First-principles data

crystal  space group  functional  Θ_D (elastic) [K]
Na6ZnAl2  C2/m  SevenNet-l3i5 (machine-learned potential)  217.8